According to TM, the hafnium tungsten vanadium carbide HfW<sub>2</sub>VC<sub>4</sub> (I4/mmm) (remark: doubtful: it includes the strain energy of another functional's geometry) has a formation energy of -0.3 eV/atom.
At the r2SCAN+D3(BJ)-ATM level, Hf2SrBaO6 (R3, no. 146) shows a formation energy of -3.6 eV/atom.
According to r2SCAN meta-GGA, Rb<sub>3</sub>At<sub>2</sub>IBr<sub>3</sub>Cl<sub>3</sub> (Cm) has a formation energy of -1.3 eV/atom.
At the DFT (PBEsol) level, AlGa<sub>3</sub>AsSb<sub>3</sub> (Cm) shows a formation energy of -0.2 eV/atom.